Computed values

According to r²SCAN+rVV10, the (100) surface of C4H8CuN4O8 [C2/c] (ending in H over CN, from the bulk band edges) has an ionization energy of 5.8 eV.
According to HSE06, the (11-20) surface of SrSnSi3O9 [P-6c2] (top layer SiO2, then O, from the bulk band edges) has an ionization energy of 9.1 eV.
At the r2SCAN level, the (10-10) surface of SbB2O4F [P3_2] (top layer F, then O and SbB, from the bulk band edges) shows an ionization energy of 8.0 eV.
According to HSE06, the (110) surface of Ca3Al2As4 [C2/c] (top layer As, then Al, from the bulk band edges) has an ionization energy of 4.1 eV.